Computed values

Task: estimate the B3LYP result for a substitutional Te impurity at the S site (Te<sub>S</sub>) (site 2 of 2) in MgCu<sub>2</sub>SiS<sub>3</sub>Se in Cm, monoclinic (1 in 12).
Answer: calculated largest E<sub>g</sub> near the Fermi energy 2.587 eV and calculated electronic gap between occupied and empty levels 2.587 eV

Q: What does DFT-HSE06 give for a substitutional Cd impurity at the Si site (Cd<sub>Si</sub>) in pyrite-type SiN<sub>2</sub> (12.5% Cd) (remark: doubtful: the cells may be in different spin or electronic states, so their differences needn't come from the stated change)?
A: The calculated largest E<sub>g</sub> near the Fermi energy is 4.874 eV and the calculated electronic gap between occupied and empty levels is 0.000 eV.

Q: What does r2SCAN+rVV10 give for a substitutional Bi impurity at the Sn site (Bi<sub>Sn</sub>) (2-fold site) in Sn<sub>2</sub>InSbSe<sub>5</sub> in P2<sub>1</sub>, monoclinic (1 in 8)?
A: The calculated largest E<sub>g</sub> near the Fermi energy is 0.696 eV and the calculated electronic gap between occupied and empty levels is 0.000 eV.

Task: estimate the DFT-HSE06 result for Ca<sub>2</sub>RuAgO<sub>6</sub> in R3, rhombohedral.
Answer: calculated largest E<sub>g</sub> near the Fermi energy 1.139 eV, calculated electronic gap between occupied and empty levels 1.139 eV and largest local magnetic moment (spin contribution) 1.538 μ_B